Simulation summary

Calculations on polar o-ZrO2 co-doped on the cation sublattice with Zn (6.25%) and Mo (6.25%) (0 GPa, one Zr28Zn2Mo2O64 quasirandom supercell, spatially uniform +P to −P switching, tetragonal pathway) with r²SCAN+rVV10 (remark: not checked against measurements; the tetragonal structure is distorted) yield an energy of the switched state relative to the initial state, with the dopant sites unchanged of -2.1 meV per formula unit and a Psp (half the switching charge along c) of 52.2 μC/cm2.
With r2SCAN, we obtain for Ir_Al in wurtzite AlN [No. 186] (charge state -1, 3 unpaired electrons) a smallest eigenvalue of the on-site force-constant matrix of Ir of 8.7 eV/Å², an on-site IFC of Ir (intermediate axis) of 8.7 eV/Å² and an on-site spring constant k_max of iridium in the direction of greatest stiffness of 12.2 eV/Å².